DFT results

MnSO4 (Cmcm) / r2SCAN+U / theoretical least direct gap 5.03 eV
La2PdIrO6 (P21/c) / r²SCAN / energy of formation -2.2 eV/atom
CoI2O8 (Ama2) / r2SCAN+U / bulk modulus 59 GPa
BaYCuO3 (C2/m) / r²SCAN / volume 17 Å³/atom